Simulation summary

carbon diselenide (CSe₂) (Pa3̄, #205), at 3 GPa / LDA / theoretical minimum direct band gap: 2.149 eV
CuOF (C2/m, #12) / GGA-PBEsol / ΔHf: -0.71 eV atom⁻¹
Zr₂AgNi₃In₂ (P4̄m2, #115) / SevenNet-0 (machine-learned potential) (remark: doubtful: it relaxed to a cell whose proportions differ from the given one's by over 8%; without LO-TO splitting) / ω_max(Γ): 195 cm^-1
TbPtAs (F4̄3m, #216) / optPBE-vdW / mean density of states in a window of roughly ±0.4 eV centred on EF: 1.648 states/eV per atom / degree of spin polarisation around EF: -94.79 % / max. atomic spin moment ms: 5.779 μ_B
TlCuBrI (P3m1, #156) / WC / minimum optical phonon frequency ω_min at the Γ point (imaginary modes negative): 14.72 cm^-1
C₈H₆Br₄ (P1̄, #2) / r2SCAN+D4 / ΔHf: -0.12 eV atom⁻¹
NbReSTe3 (P3m1) / HSE06 / mean density of states in a window of roughly ±0.2 eV centred on EF: 0.722 states/eV per atom
MnIr₃Al₂ (P3̄m1, #164) / PET-OMat-S (machine-learned potential) / mean atomic volume: 13.9 A^3/atom